DFT results

Formula & Space group & Functional & Result \\
\hline
potassium sodium nickel nitride (KNa₂Ni₂N₂) & Immm, orthorhombic & r2SCAN+rVV10, for the best-conducting or the mean polarisation & interband onset energy (interband ε₂ = 1, best-conducting or average polarisation) 3.90 eV; lowest plasmon resonance energy (max-conductivity or avg. polarization) 3.71 eV \\
α-MoSi2 & I4/mmm & r2SCAN+rVV10, for the best-conducting or the mean polarisation & interband onset energy (interband ε₂ = 1, best-conducting or average polarisation) 0.79 eV \\
sodium silver iodide (Na₂Ag₂I) & R3̄m, rhombohedral & r2SCAN+rVV10, for the best-conducting or the mean polarisation & interband onset energy (interband ε₂ = 1, best-conducting or average polarisation) 0.60 eV; lowest plasmon resonance energy (max-conductivity or avg. polarization) 2.94 eV \\
Hg3AsF6 & Immm & r2SCAN, for the best-conducting or the mean polarisation & interband onset energy (interband ε₂ = 1, best-conducting or average polarisation) 7.34 eV; lowest plasmon resonance energy (max-conductivity or avg. polarization) 4.27 eV \\
Rb6HCl3 & P3m1 & r2SCAN, for the best-conducting or the mean polarisation & interband onset energy (interband ε₂ = 1, best-conducting or average polarisation) 4.69 eV; lowest plasmon resonance energy (max-conductivity or avg. polarization) 1.60 eV \\
lithium germanide (Li₇Ge₂) & Cmmm, orthorhombic & r2SCAN, for the best-conducting or the mean polarisation & interband onset energy (interband ε₂ = 1, best-conducting or average polarisation) 0.51 eV \\
ScMgH4 & P4/mmm & r2SCAN+rVV10, for the best-conducting or the mean polarisation & interband onset energy (interband ε₂ = 1, best-conducting or average polarisation) 1.19 eV; lowest plasmon resonance energy (max-conductivity or avg. polarization) 2.10 eV \\
KSe & P63/m & r2SCAN, for the best-conducting or the mean polarisation & interband onset energy (interband ε₂ = 1, best-conducting or average polarisation) 3.48 eV; lowest plasmon resonance energy (max-conductivity or avg. polarization) 1.73 eV \\